Computed values

| Formula | Space group | System | Theory | Remark | Surface energy γ [J m-2] |
|---|---|---|---|---|---|
| CaMg2Y3 | P4/mmm | (110)-oriented surface, film thickness 7.9 Å | HSE | doubtful: it includes the strain energy of another functional's geometry | 0.86 |
| LaPtGe2 | Cmcm | (001)-oriented surface, film thickness 4.4 Å | rev-vdW-DF2 | doubtful: it includes the strain energy of another functional's geometry | 1.17 |
| BaLa2Co | R-3m | (11-20)-oriented surface, film thickness 6.0 Å | PET-OMat-S (machine-learned potential) | - | 0.48 |
| Mg2Cd2ZnS5 | Cm | (010) surface, 8.0 Å film | GGA-PBEsol | - | 0.51 |